Computed values

compound & symmetry & method & result \\
\hline
intermetallic MgRh$_{2}$Al & P4/mmm & r2SCAN & Rh 4d projected DOS at the Fermi level (states/eV per Rh atom) 0.34; Al 3p projected DOS at the Fermi level (states/eV per Al atom) 0.18 \\
intermetallic MnCuAu$_{5}$ & P4/mmm & r2SCAN & Mn 3d projected DOS at the Fermi level (states/eV per Mn atom) 0.18; Cu 3d projected DOS at the Fermi level (states/eV per Cu atom) 0.058; Au 5d projected DOS at the Fermi level (states/eV per Au atom) 0.066 \\